First-principles data

transition-state theory on optB88-vdW//r²SCAN+rVV10 gives the reaction O-H* + Hf(MeCp)2Me2 → O-Hf(MeCp)2Me* + CH4 (Hf(MeCp)2Me2 = dimethylbis(methylcyclopentadienyl)hafnium) at a full inhibitor layer of acetylacetone (enol) (bound by Hacac + OH* → C5H7O2* + H2O; 3.3 per nm²), less one molecule per cell, on amorphous HfO2 surface with an OH density of 6.7 nm⁻² (1.19 nm² cell, gas at 10 Pa) (remark: not checked against measurements; a surface atom is drawn up, over an unknown barrier; an unconfirmed saddle; one patch of a glass that a learned potential made; with estimated vibrations) a log10 of the net rate per site in s⁻¹ at 150 °C, for this reaction in the absence of competing ones of -12.0, a log10 of the net rate per site in s⁻¹ at 250 °C, for this reaction in the absence of competing ones of -10.4 and a log10 of the net rate per site in s⁻¹ at 350 °C, for this reaction in the absence of competing ones of -9.2.
r²SCAN+rVV10 gives the reaction [C4H12NSi]* + CoCp(CO)2 → [C4H12NSi]Co(C5H5)(CO)* + CO (CoCp(CO)2 = dicarbonyl(cyclopentadienyl)cobalt) at a full inhibitor layer of bis(dimethylamino)dimethylsilane (bound by SiMe2(NMe2)2 + H* → SiC4H12N* + C2H7N; 2.1 per nm²) on amorphous SiO2 surface with an OH density of 4.1 nm⁻² (1.45 nm² cell) (remark: one patch of a glass that a learned potential made; the slab has a lower form) a Bader atomic charge of the N atom taking part in the reaction, at the transition state of -1.42 e, a Bader atomic charge of the Co atom taking part in the reaction, at the transition state of 0.78 e and a Bader atomic charge of the C atom taking part in the reaction, at the transition state of 0.97 e.
transition-state theory on optB88-vdW//r²SCAN+rVV10 gives the reaction NH2* + OctPO3H2 → C8H18O3P* + NH3 (OctPO3H2 = octylphosphonic acid) on NH2/NH-terminated amorphous Si3N4 (4.3 NH2/nm², 4.3 NH/nm²) (2.33 nm² cell, gas at 10 Pa) (remark: not checked against measurements; its edge-sharing tetrahedra may be unusually reactive; one patch of a glass that a learned potential made; other bonds change too; the slab has a lower form) a log10 of the first-order rate constant for desorption of the gaseous product in s⁻¹ at 250 °C of 10.5.
transition-state theory on HSE06-D3(BJ)//r²SCAN+rVV10 predicts that the reaction MoF6 → MoF5* + F* on hydroxylated wurtzite ZnO(0001) (5.6 bridging OH/nm²) (1.08 nm² cell, gas at 10 Pa) (remark: r2SCAN+rVV10 missed its lab check on sticking probabilities; includes a rearrangement of the surface; other bonds change too; the polar slab has an unscreened field; the product can fall back, so it assumes a further step that takes 1 s) has a log10 of the net rate per site in s⁻¹ at 150 °C, for this reaction in the absence of competing ones of 4.0, a log10 of the net rate per site in s⁻¹ at 250 °C, for this reaction in the absence of competing ones of 3.6, a log10 of the net rate per site in s⁻¹ at 350 °C, for this reaction in the absence of competing ones of 3.2 and a log10 of the net rate per site in s⁻¹ at 450 °C, for this reaction in the absence of competing ones of 2.9.
rev-vdW-DF2//r²SCAN+rVV10 predicts that bis(cyclopentadienyl)dihydridomolybdenum adsorbed on a full inhibitor layer of aniline (bound by aniline → C6H6N* + ½ H2; 2.7 per nm²) on bare W(110) (1.48 nm² cell) (remark: not checked against measurements) has an energy of molecular adsorption, with negative values meaning bound of -0.79 eV.
rev-vdW-DF2//r²SCAN+rVV10 gives H2O adsorbed on a full inhibitor layer of 1-hexyne (bound by BuCCH → C6H9* + ½ H2; 6.1 per nm²) on bare Cu(111) slab (1.48 nm² cell) (remark: r2SCAN+rVV10 missed its lab check on layers' densities and losses; includes a rearrangement of the surface) an energy of molecular adsorption, with negative values meaning bound of -0.06 eV.
RPBE//r²SCAN+rVV10 predicts that the reaction CoCp2 → Co(C5H5)* + C5H5* (CoCp2 = bis(cyclopentadienyl)cobalt) on bare Mo(110) slab (1.12 nm² cell) (remark: r2SCAN+rVV10 missed its lab check on barriers; crowded by its periodic images; from a constrained structure, not a true saddle; the adsorbed molecule has a nearly broken bond) has a surface reaction barrier starting from the adsorbed state of 0.79 eV.
transition-state theory on optB88-vdW//r²SCAN+rVV10 predicts that the reaction [C2H3O2]* + Ru(cymene)(chd) → [C2H3O2]Ru(cymene)* + chd (Ru(cymene)(chd) = (1,3-cyclohexadiene)(p-cymene)ruthenium) at a full inhibitor layer of acetic acid (bound by AcOH → C2H3O2* + ½ H2; 5.6 per nm²) on clean TiN(100) surface (1.78 nm² cell, gas at 10 Pa) (remark: not checked against measurements; from a constrained structure, not a true saddle; its electronic state is in doubt; the final products' energy is unknown; with estimated vibrations) has a log10 of the net rate per site in s⁻¹ at 150 °C, for this reaction in the absence of competing ones of -52.7, a log10 of the net rate per site in s⁻¹ at 250 °C, for this reaction in the absence of competing ones of -43.1 and a log10 of the net rate per site in s⁻¹ at 350 °C, for this reaction in the absence of competing ones of -36.6.
rev-vdW-DF2//r²SCAN+rVV10 gives the reaction C6H9* + H2 → BuCCH + H* at a full inhibitor layer of 1-hexyne (bound by BuCCH → C6H9* + ½ H2; 6.3 per nm²) on bare Ru(0001) (1.57 nm² cell) (remark: r2SCAN+rVV10 missed its lab check on layers' densities and losses) an energy change of reaction from isolated reactants to adsorbed products of -0.25 eV, an E(separated products) − E(separated reactants) of 1.33 eV and an energy required to desorb the gaseous product of 1.58 eV.
HSE06-D3(BJ)//r²SCAN+rVV10 gives HfCl4 adsorbed on GaN(0001) slab in which three of every four top gallium atoms carry OH and the fourth carries H2O (1.05 nm² cell) (remark: not checked against measurements; includes a surface proton's move; the polar slab has an unscreened field; the slab has a lower form) an energy of molecular adsorption, with negative values meaning bound of -2.29 eV.
RPBE//r²SCAN+rVV10 predicts that the reaction HfCpCl3 → C5H4Cl3Hf* + H* (by C-H scission, on the surface's metal atoms; HfCpCl3 = trichloro(cyclopentadienyl)hafnium) on distorted bare cubic TaN(100) surface (1.54 nm² cell) (remark: r2SCAN+rVV10 missed its lab check on barriers; a structure isn't fully relaxed; its electronic state is in doubt; the ideal slab's distortion is peculiar to this cell) has a TS energy relative to separated reactants of 0.39 eV.
transition-state theory on r²SCAN+rVV10 predicts that the reaction Hf(NMe2)4 → Hf(NMe2)3* + NMe2* (Hf(NMe2)4 = tetrakis(dimethylamido)hafnium) at a full inhibitor layer of 3-hexyne (bound by hexyne + H* → C6H11*; 2.7 per nm²), less one molecule per cell, on amorphous MoO3 slab with a surface OH density of 4.1 per nm², modeling the native oxide on molybdenum (1.46 nm² cell, gas at 10 Pa) (remark: not checked against measurements; a surface atom is drawn up, over an unknown barrier; from a constrained structure, not a true saddle; one patch of a glass that a learned potential made; with estimated vibrations) has a log10 A (s⁻¹), reaction from the adsorbed state, 250 °C of 9.9 and a lg(k/s⁻¹) for the reaction starting from the adsorbed state, 250 °C of 9.6.
optB88-vdW//r²SCAN+rVV10 predicts that the reaction Hf(MeCp)2Me(OMe) → Hf(MeCp)2(OMe)* + Me* (Hf(MeCp)2Me(OMe) = methoxo(methyl)bis(methylcyclopentadienyl)hafnium) on amorphous Al2O3 with 7.2 F per nm² (2.22 nm² cell) (remark: r2SCAN+rVV10 missed its lab check on barriers; a lower path may exist; a structure isn't fully relaxed; one patch of a glass that a learned potential made; the slab has a lower form) has a surface reaction barrier starting from the adsorbed state of 1.71 eV and a TS energy relative to separated reactants of -0.65 eV.
transition-state theory on optB88-vdW//r²SCAN+rVV10 gives the reaction RuCp2 → C10H9Ru* + H* (by C-H scission; RuCp2 = bis(cyclopentadienyl)ruthenium) on bare Co(0001) slab (0.84 nm² cell, gas at 10 Pa) (remark: r2SCAN+rVV10 missed its lab check on sticking probabilities; a higher saddle may lie on the way; crowded by its periodic images; the adsorbed molecule has a nearly broken bond; with estimated vibrations) an Arrhenius activation energy for reaction from the adsorbed state (250 °C) of 0.67 eV and a lg(k/s⁻¹) for the reaction starting from the adsorbed state, 250 °C of 5.2.
r²SCAN+rVV10 gives the reaction HfCp(OMe)3 → Hf(C5H5)(OMe)2* + OMe* (HfCp(OMe)3 = (cyclopentadienyl)trimethoxohafnium) on disordered RuO2/Ru(0001) with 3.8 OH nm⁻², a stand-in for ruthenium's native oxide (1.57 nm² cell) (remark: not checked against measurements; one patch of a glass that a learned potential made) an energy change from isolated reactants to adsorbed products, surface annealed of -1.55 eV.
transition-state theory on rev-vdW-DF2//r²SCAN+rVV10 predicts that the reaction N-H* + Hf(MeCp)2Me(OMe) → N-Hf(MeCp)2Me* + MeOH (Hf(MeCp)2Me(OMe) = methoxo(methyl)bis(methylcyclopentadienyl)hafnium) on a-Si2N2O with mixed termination (1.7 NH2 + 3.4 OH + 3.4 NH per nm²) (1.18 nm² cell, gas at 10 Pa) (remark: this method missed its lab check on sticking probabilities; its edge-sharing tetrahedra may be unusually reactive; one patch of a glass that a learned potential made; the slab has a lower form; with estimated vibrations) has a log10 of the net rate per site in s⁻¹ at 150 °C, for this reaction in the absence of competing ones of -7.2, a log10 of the net rate per site in s⁻¹ at 250 °C, for this reaction in the absence of competing ones of -6.6, a log10 of the net rate per site in s⁻¹ at 350 °C, for this reaction in the absence of competing ones of -6.2 and a log10 of the net rate per site in s⁻¹ at 450 °C, for this reaction in the absence of competing ones of -5.8.
transition-state theory on optB88-vdW//r²SCAN+rVV10 predicts that tetrakis(dimethylamido)hafnium adsorbed on a full inhibitor layer of aniline (bound by aniline → C6H6N* + H*; 3.6 per nm²), less one molecule per cell, on bare CoSi2(111), ending in a Si-Co-Si trilayer (1.10 nm² cell) (remark: not checked against measurements; with estimated vibrations) has an Arrhenius activation energy for molecular desorption (250 °C) of 1.10 eV, a log10[k_des,mol (s⁻¹)] at 150 °C of 6.0, a log10[k_des,mol (s⁻¹)] at 250 °C of 8.5 and a log10[k_des,mol (s⁻¹)] at 350 °C of 10.2.